First-principles data

| Compound | System | Method | Remark | Result |
|---|---|---|---|---|
| (101) surface of α-cristobalite SiO$_{2}$ with 4.9 Q³ silanols/nm² | band of the O-H stretch of weakly hydrogen-bonded OH bonded to B (one mode per cell) at the reacting site before the step B-O-H* + Hf(NMe2)4 → B-O-Hf(NMe2)3* + HNMe2 (earlier: BCl3 binds at O-H and loses Cl as HCl, then H2O replaces the grafted group's Cl with OH, releasing HCl (twice)), slab model with a cell area of 1.6 nm² | r2SCAN+rVV10 | - | bond length averaged over the stretching bonds 0.967 Å; Cartesian IFC between the bonded atoms in the bond direction 47.1 eV/Å²; H···O hydrogen-bond length 2.39 Å |
| OH–Si(111) with one OH on every atop site | band of the Hf-Cl stretch of Cl bonded to Hf (mixed with the motion of the slab's own bonds; 2 modes per cell) at the reacting site after the step O-H* + HfCl4 → O-HfCl3* + HCl, slab model with a cell area of 1.2 nm² | rev-vdW-DF2 | an idealized termination; the product may have lower forms | bond length averaged over the stretching bonds 2.369 Å |
| (0001) surface of β-Si$_{3}$N$_{4}$ bearing 6.0 NH$_{2}$ and 6.0 NH per square nanometer | band of the N-H stretch of hydrogen-bonded NH2 bonded to Hf and Si (the higher in wavenumber of 2 such; one mode per cell) at the reacting site after the step N-HfCl(NH2)2* + NH3 → N-Hf(NH2)3* + HCl (earlier: HfCl4 binds at N-H and loses Cl as HCl, then NH3 replaces the grafted group's Cl with NH2, releasing HCl (twice)), slab model with a cell area of 1.5 nm² | r2SCAN+rVV10 | the product may have lower forms | bond length averaged over the stretching bonds 1.021 Å; Cartesian IFC between the bonded atoms in the bond direction 37.7 eV/Å²; H···N hydrogen-bond length 2.07 Å |
| monoclinic HfO$_{2}$(001) after amination, bearing bridging NH$_{2}$ at 3.8 nm⁻² and bridging OH at 3.8 nm⁻² | band of the O-H stretch of hydrogen-bonded OH bonded to two Hf (3 modes per cell) at the reacting site before the step N-H* + HfCl4 → N-HfCl3* + HCl, slab model with a cell area of 1.1 nm² | r2SCAN+rVV10 | - | bond length averaged over the stretching bonds 0.997 Å; Cartesian IFC between the bonded atoms in the bond direction 33.4 eV/Å²; H···O hydrogen-bond length 1.71 Å |